We ran RPBE on r2SCAN geometries on one impact of a neutral 25 eV Ar atom on β-Si3N4(0001) with 6.0 NH2 and 6.0 NH per nm² and a NH2-for-F exchange density of 4.0 nm⁻² (incident along the normal, aimed at a point 0.1 Å from the highest Si atom, on a line that passes 0.54 Å from H 0.8 Å above the top and 0.95 Å from N at the top, slab at 0 K, at the moment of the greatest force on the projectile) (remark: not checked against measurements; one trajectory, not a mean) and found that its potential energy (relative to the slab at rest and the projectile far away) is 15.68 eV.